Calculated properties

We ran LDA on cubic hafnium dioxide (space group Fm-3m) (remark: doubtful: it includes the strain energy of another functional's geometry) and found that its energy relative to the Pca21 structure is 35.30 meV/atom.